Simulation summary

Within HSE06, PtZn3 (I4/mmm) (remark: doubtful: it includes the strain energy of another functional's geometry) is found to have an enthalpy of formation of -0.5 eV/atom.